Computed values

PBEsol predicts that Cu2NiFe (space group No. 99) has a lowest q = 0 optical phonon frequency ν_opt (minus sign if imaginary) of 143.0 1/cm.